Computed values

formula	symmetry	method	mean atomic volume [Å^3/atom]
Pt₃Si₄Ti	Pm	PET-MAD-S 1.6 (machine-learned potential)	15.2